Simulation summary

Within r2SCAN+rVV10, a surface N atom (bonded to 2 Si, and to In of the adsorbate; 1.5 Å below the adsorbate-free surface's top heavy atom) beside the adsorbed product of the step N-InMe2* + NH3 → N-InMe(NH2)* + CH4 (earlier: InMe3 binds at N-H and loses Me as CH4) on β-Si3N4(0001) with 6.0 NH2 and 6.0 NH per nm² (coverage 0.67 per nm²) (remark: the product may have lower forms) is found to have a bond length N-Si of 1.69 Å and a bond length N-In (to the adsorbate) of 2.12 Å.

The (Ga_Si–N_O) defect complex in alpha-quartz O2Si (P3_221, trigonal) (charge 0, C1 symmetry) was studied in PBEsol at r2SCAN's lattice, where its bond length N-Si (at the defect) equals 1.760 Å.